Simulation summary

In4TeSe2S in Pm, no. 6 by EV93 → reciprocal of the direction-averaged inverse hole effective mass 0.304 m_e